Simulation summary

| Crystal | Space group | Functional | Result |
|---|---|---|---|
| Ba3BiBr3 | Pm-3m | r2SCAN+rVV10 | net magnetization 0.00 μ_B/atom |
| CsEuCl3 | Pm-3m | GGA-PBE | maximum on-site magnetic moment 6.82 Bohr magnetons; saturation magnetic polarisation Js 0.45 T; magnetic energy difference ΔE = E_other − EFM (lowest-energy other order) 2 meV per magnetic atom |
| TlLaTe2 | P4/mmm | r2SCAN+rVV10 | net magnetization 0.00 μ_B/atom |
| USi2 | I41/amd | GGA-PBE | net magnetization 0.00 μ_B/atom |